Formula	Symmetry	Case	expt.	Functional	Result
ScAl3N4	P3m1	+0.5% biaxial strain in the (0001) plane	-	DFT (r2SCAN)	lattice constant a 3.211 Å; unit-cell edge length c 10.24 Å; volumetric mass density 3.302 g/cm³; mean NN distance 1.913 Å; shortest center-to-vertex distance in the N coordination polyhedron 1.883 Å; longest center-to-vertex distance in the N coordination polyhedron 2.165 Å
O12Si2Y5	C2/m	-	-	DFT (r2SCAN)	lattice constant a 12.06 Å; b 5.582 Å; unit-cell edge length c 7.172 Å; volumetric mass density 4.985 g/cm³; mean NN distance 2.011 Å; angle β between the conventional lattice vectors a and c 107.1 °
WC-type HfS	-	biaxially strained by -2.4% in the (11-20) plane	unstrained HfS (hexagonal, P-6m2): a = 3.375, c = 3.435 Å	DFT (r2SCAN)	lattice constant a 3.351 Å; unit-cell edge length c 3.352 Å; volumetric mass density 10.49 g/cm³; mean NN distance 2.562 Å; shortest center-to-vertex distance in the Hf coordination polyhedron 2.562 Å; longest center-to-vertex distance in the Hf coordination polyhedron 2.584 Å
GaMn	P2_13	P = 10 GPa	-	DFT (r2SCAN)	lattice constant a 4.739 Å; volumetric mass density 7.780 g/cm³; mean NN distance 2.514 Å; shortest center-to-vertex distance in the Mn coordination polyhedron 2.514 Å; longest center-to-vertex distance in the Mn coordination polyhedron 2.922 Å; volumetric strain -8.171 %
NaCl-type LaO	-	-	a = 5.144 Å (rock salt, phase prepared at high pressure)	DFT (r2SCAN)	lattice constant a 5.149 Å; volumetric mass density 7.538 g/cm³; mean NN distance 2.574 Å; shortest center-to-vertex distance in the O coordination polyhedron 2.574 Å; longest center-to-vertex distance in the O coordination polyhedron 2.574 Å
theta-Al2Cu	-	-	a = 6.05, c = 4.87 Å (C16, stable form), density = 4.34 g/cm³ (θ, tetragonal)	DFT-PBEsol	lattice constant a 6.006 Å; unit-cell edge length c 4.814 Å; volumetric mass density 4.495 g/cm³; mean NN distance 2.509 Å; Cu–neighbour distance averaged over the 10 closest atoms 2.530 Å
CoLa3Sn	Pm-3m	biaxially strained by +1.6% in the (111) plane	-	DFT (r2SCAN)	lattice constant a 5.324 Å; volumetric mass density 6.544 g/cm³; mean NN distance 2.876 Å; shortest center-to-vertex distance in the La coordination polyhedron 2.662 Å; longest center-to-vertex distance in the La coordination polyhedron 2.662 Å; (111) out-of-plane strain -0.948 %
Al3As2Sb	I-4m2	-	-	DFT (r2SCAN)	lattice constant a 4.135 Å; unit-cell edge length c 17.52 Å; volumetric mass density 3.908 g/cm³; mean NN distance 2.509 Å; shortest center-to-vertex distance in the As coordination polyhedron 2.485 Å; longest center-to-vertex distance in the As coordination polyhedron 2.488 Å
Pd2CuSn4	R-3m	at 2 GPa	-	DFT (r2SCAN)	lattice constant a 4.272 Å; unit-cell edge length c 27.06 Å; volumetric mass density 8.751 g/cm³; mean NN distance 2.655 Å; shortest center-to-vertex distance in the Sn coordination polyhedron 2.671 Å; longest center-to-vertex distance in the Sn coordination polyhedron 3.422 Å
Cd2MgSeTe2	Imm2	-	-	DFT-PBEsol	lattice constant a 4.492 Å; b 4.487 Å; unit-cell edge length c 18.77 Å; volumetric mass density 5.119 g/cm³; mean NN distance 2.706 Å; Mg–neighbour distance averaged over the 4 closest atoms 2.688 Å
In2La5N2Sc	I4/mmm	-	-	DFT (r2SCAN)	lattice constant a 7.258 Å; unit-cell edge length c 9.699 Å; volumetric mass density 6.481 g/cm³; mean NN distance 2.657 Å
InKS	P2_1/m	biaxially strained by +3% in the (001) plane	-	DFT (r2SCAN)	lattice constant a 6.299 Å; b 4.558 Å; unit-cell edge length c 7.321 Å; volumetric mass density 3.243 g/cm³; mean NN distance 2.832 Å; shortest center-to-vertex distance in the In coordination polyhedron 2.633 Å
AgCuIn2Te4	I-42m	-	-	DFT (r2SCAN)	lattice constant a 6.370 Å; unit-cell edge length c 12.66 Å; volumetric mass density 5.892 g/cm³; mean NN distance 2.667 Å
Ga2MgPt2Zn2	R-3m	-	-	DFT (r2SCAN)	lattice constant a 4.330 Å; unit-cell edge length c 20.54 Å; volumetric mass density 10.23 g/cm³; mean NN distance 2.556 Å
BaGePtZn2	I4mm	-	-	DFT (r2SCAN)	lattice constant a 4.473 Å; unit-cell edge length c 10.57 Å; volumetric mass density 8.412 g/cm³; mean NN distance 2.746 Å
Cs2MoO2S2	C2/c	-1.2% biaxial strain in the (001) plane	-	DFT (r2SCAN)	lattice constant a 11.83 Å; b 7.639 Å; unit-cell edge length c 10.16 Å; volumetric mass density 3.796 g/cm³; mean NN distance 2.260 Å; shortest center-to-vertex distance in the Cs coordination polyhedron 3.067 Å